* rhombohedral BeCdZn2O4 in R3m, No. 160: revM06 calculated E_g 3.80 eV